First-principles data

sublimation 1/2 Al2(C7H17N2O)2(Me)4(s) → AlC9H23N2O(g) (C7H17N2O has SMILES CN(C)CC([O-])CN(C)C), molecular crystal, space group P-1, Z = 1 per primitive cell, hypothetical packing taken from the In analogue, ordered model of a disordered crystal
functional: rev-vdW-DF2
remark: this method missed its lab check on differences between like compounds
change in zero-point energy on sublimation: -5.4 kJ/mol

sublimation of crystalline ZnBr2 as intact molecules, framework structure with I41/acd symmetry and 16 formula units per primitive cell
functional: rev-vdW-DF2
remark: this method missed its lab check on differences between like compounds
change in zero-point energy on sublimation: -1.8 kJ/mol

solid Mn(C5H4tBu)2, molecular crystal in the P21/c structure, primitive cell of 2 formula units
functional: rev-vdW-DF2
remark: this method missed its lab check on differences between like compounds
change in zero-point energy on sublimation: -4.4 kJ/mol

solid C9H27Ge3P (SMILES [CH3][Ge]([CH3])([CH3])[P]([Ge]([CH3])([CH3])[CH3])[Ge]([CH3])([CH3])[CH3]), molecular crystal, space group P21/c, 4 formula units per primitive cell, hypothetical packing copied from the Si analogue
functional: rev-vdW-DF2
remark: this method missed its lab check on differences between like compounds
change in zero-point energy on sublimation: -1.9 kJ/mol

solid Pd(C12H28NP2Te2)2 (C12H28NP2Te2 has SMILES CC(C)P(=[Te])(N=P([Te-])(C(C)C)C(C)C)C(C)C), crystal of discrete molecules packed in P-1, 1 f.u. in the primitive cell
functional: rev-vdW-DF2
remark: this method missed its lab check on differences between like compounds
change in zero-point energy on sublimation: -1.1 kJ/mol